Computed values

InAu2Ni in I4/mmm, #139, (100) facet, 4.0 Å slab
functional: BEEF-vdW
work function: 4.61 eV

ordered Si0.5Sn0.5 in I213, #199, (001) facet, H-terminated 10.7 Å slab
functional: GGA-PBEsol
work function: 4.07 eV

TiV2O5 in Cmcm, #63, (010) facet, 9.6 Å slab
functional: GGA-PBEsol
work function: 4.41 eV

GaPdMg, (10-10) surface slab, ~8 Å thick, indexed on the ordered crystal's axes
functional: HSE06
work function: 4.22 eV

Cu2SnS3 in Fdd2, (010) surface, 5.7 Å film
functional: GGA-PBEsol
work function: 5.04 eV

RhLaGe, (11-20) surface slab, film thickness ~8 Å, plane indexed on the ordered lattice, Pb replacing the outermost Ge atoms
functional: GGA-PBEsol
work function: 3.95 eV

BiIn2Ti5 in I4/mmm, #139, (100) facet, 8.4 Å slab
functional: HISS
work function: 4.22 eV

VO in P4/nmm, (001) surface, 4.5 Å film
functional: HSE06
remark: doubtful
work function: 3.30 eV

RhLaBa2 in P4/nmm, #129, (100) facet, 6.1 Å slab
functional: GGA-PBEsol
work function: 2.58 eV

Ba3Ca in P-6m2, (11-20) surface, 4.2 Å film
functional: LDA
remark: doubtful: a label or description may not fit the structure that was computed
work function: 2.54 eV

IrFeRuSi in F-43m, #216, (110) facet, 6.2 Å slab
functional: HSE06
work function: 4.75 eV

Ti2Mo3 in R-3m, (11-20) surface, 11.0 Å film
functional: LDA
work function: 4.98 eV